First-principles data

Crystal; System; Method; Remark; Result
slab model of the tetragonal HfO2 (001) surface (P42/nmc, free-standing, 6 cation layers); O exchanged for NH on both surfaces at 1 per 25 Å² each, indexed to lattice parameters 3.6, 3.6 and 5.2 Å; HSE06 on r2SCAN+rVV10 geometries; "not checked against measurements; it may have no barrier to the lower form; sensitive to the arrangement of H; only metastable; the k-mesh can miss a band edge"; "ionisation energy (mean of both faces) 6.39 eV; electron affinity (mean of both faces) 2.08 eV; theoretical band gap (counting any surface states) 4.31 eV"
a free-standing (011) film of 8 cation layers cut from monoclinic (P21/c) Hf0.5Zr0.5O2; Hf and Zr in alternate planes, with 3 × (O replaced by NH) on each face per 38 Å² cell; HSE06 on r2SCAN+rVV10 geometries; "not checked against measurements; sensitive to the arrangement of H; the k-mesh can miss a band edge"; "ionisation energy (face with the higher vacuum level) 5.87 eV; ionisation energy (face with the lower vacuum level) 5.84 eV; electron affinity (face with the higher vacuum level) 1.20 eV; electron affinity (face with the lower vacuum level) 1.17 eV; theoretical band gap (counting any surface states) 4.67 eV"
freestanding ZrO2 membrane with (011) faces and 8 cation layers, derived from the monoclinic P21/c polymorph; per face and per 38 Å² cell: 2 O exchanged, each for 2 F; r2SCAN+rVV10; "the same calculation in HSE06 missed its lab check; the k-mesh can miss a band edge"; ionisation energy (from the bulk band edge, mean of both faces) 9.57 eV